First-principles data

Within PBEsol on HSE06 bands + SOC, Zn2MgO3 (I-4m2) (uniaxial strain ε = +1.5% along [001]) is found to have an electron mobility at 300 K (mean over directions) of 212.8 cm²/(V s), an electron mobility at 300 K (along the stress) of 213.4 cm²/(V s) and an electron mobility at 300 K (across the stress, on average) of 212.5 cm²/(V s).
GaAlN2 (R-3m) (-1% biaxial strain in the (11-20) plane) was studied in PBEsol on HSE06 bands + SOC, where its electron mobility at 300 K (mean over directions) equals 574.8 cm²/(V s), its electron mobility at 300 K (in the strained plane, on average) equals 544.5 cm²/(V s) and its electron mobility at 300 K (normal to the strained plane) equals 635.4 cm²/(V s). Measurements on Al0.5Ga0.5N (alloy, P63mc) find an electron mobility of 74 cm²/(V s) (film, 4.4e+18 carriers per cm³, n-type, Si-In co-doped).
Within PBEsol on HSE06 bands + SOC, AlB2As3 (I-4m2) is found to have an electron mobility at 300 K (mean over directions) of 331.7 cm²/(V s), an electron mobility at 300 K (in the basal plane) of 394.6 cm²/(V s), an electron mobility at 300 K (along c) of 205.9 cm²/(V s), a hole mobility at 300 K (mean over directions) of 1549 cm²/(V s), a hole mobility at 300 K (in the basal plane) of 1639 cm²/(V s) and a hole mobility at 300 K (along c) of 1369 cm²/(V s).
GaBP2 (P3m1) was studied in PBEsol on HSE06 bands + SOC, where its electron mobility at 300 K (mean over directions) equals 471.7 cm²/(V s), its electron mobility at 300 K (in the basal plane) equals 464.5 cm²/(V s), its electron mobility at 300 K (along c) equals 486.1 cm²/(V s), its electron mobility at 300 K (in the strained plane, on average) equals 464.5 cm²/(V s), its electron mobility at 300 K (normal to the strained plane) equals 486.1 cm²/(V s) and its hole mobility at 300 K (mean over directions) equals 640.5 cm²/(V s).